DFT results

Q: What does GGA-PBEsol give for P substituting for S in Lu2S2Te (Immm) (1 in 10)?
A: The ΔE_sub is 2.91 eV.

Task: estimate the r2SCAN+D3(BJ) result for neutral antisite Al on the Mg sublattice in Mg2Al2Se3Te2 (P-3m1, #164) (36-atom supercell).
Answer: average outward movement of the atoms coordinating the defect site -0.070 Å and max. displacement of host atoms 0.074 Å

Q: What does OFR2 give for Lu2Cr2CSi2 (Fmmm, #69)?
A: The N(E) within ~0.4 eV of EF is 0.727 states/eV per atom.

Task: estimate the GGA-PBEsol result for the (10-11) surface of Po (R-3m, #166) (d_slab = 13.1 Å).
Answer: ⟨dNN⟩ 3.226 Å, slab thickness between the outermost nuclei 9.710 Å and shortest nearest-neighbor distance 3.181 Å